Computed values

self-trapped holes (a peroxide at charge +2) in amorphous InGaZnO4 of low density (4.75 g/cm³) (mean over sites at the top of the valence band) was studied in HSE06 (relaxed in HSE06) (remark: a learned potential made the glass; not checked against measurements, and a related check on crystals missed), where its (+2/0) charge transition level below the CBM equals 1.94 eV, its (+2/+1) charge transition level below the CBM equals 1.68 eV, its (+1/0) charge transition level below the CBM equals 2.20 eV, its (+2/0) charge transition level above the VBM equals 0.72 eV, its (+2/+1) charge transition level above the VBM equals 0.98 eV and its (+1/0) charge transition level above the VBM equals 0.46 eV.

the N_O defect in a-In-Zn-O (In/Zn = 1/1) (original O-site coordination: 1 Zn + 2 In at 1.95, 2.05 and 2.11 Å, respectively) was studied in HSE06 (relaxed in HSE06) (remark: a learned potential made the glass; not checked against measurements, and a related check on crystals missed; the RPA puts such levels lower in energy; one site in one model), where its (+1/−1) charge transition level below the CBM equals 0.28 eV.

a V_O filled by one H in amorphous Ga-Zn-O, Ga:Zn = 1:5 (averaged across sites) was studied in HISS (remark: a learned potential made the glass; not checked against measurements; some of its traps are shallow in r2SCAN, and may ionise in a larger cell), where its (+1/−1) charge transition level below the CBM equals -0.31 eV and its E$_C$ − ε(+1/-1) after any downhill hop in each charge state equals -0.34 eV.